{"compound": "CH3CH2I* decomposition to C2H5* + I* over Ir(111) in the presence of coadsorbed ethylcyclopentadienyl (EtCp) at 1.9 nm⁻²", "system": "supercell area of 1.61 nm²", "method": "rev-vdW-DF2", "remark": "this method missed its lab check on clean surfaces' barriers; the clean surface's cell may differ in width; further bonds break past the saddle", "ΔEa,app (covered − clean), with gas-phase reference states [eV]": 0.38}
{"compound": "step CH3OH* → CH2OH* + H* on DMBD-precovered Ru(10-15) (1.2 DMBD/nm²)", "system": "1.69 nm² cell, dmbd: 2,3-dimethylbutadiene", "method": "r²SCAN+rVV10//rev-vdW-DF2", "remark": "the same calculation in rev-vdW-DF2 missed its lab check on clean surfaces' barriers; the clean surface's cell may differ in width", "ΔEa,app (covered − clean), with gas-phase reference states [eV]": 0.03}
{"compound": "the reaction CH3OH* → CH3O* + H* on Rh(211) precovered with 1.7 acac per nm²", "system": "1.78 nm² cell, acac: acetylacetonate", "method": "r²SCAN+rVV10//rev-vdW-DF2", "remark": "the same calculation in rev-vdW-DF2 missed its lab check on clean surfaces' barriers; the barrier may be too high, as the path starts above the reactants' lowest state; the slab's lower magnetic state isn't used; the clean surface's cell may differ in width", "ΔEa,app (covered − clean), with gas-phase reference states [eV]": 0.06}
{"compound": "MoOCl4* dissociation to MoCl4* + O* on Si/Mo(321) with 5.4 Si atoms/nm²", "system": "supercell area of 1.11 nm²", "method": "RPBE//rev-vdW-DF2", "remark": "the barrier may be too high, as the path starts above the reactants' lowest state; the clean surface's value is doubtful; further bonds break past the saddle", "ΔEa,app (covered − clean), with gas-phase reference states [eV]": 2.86}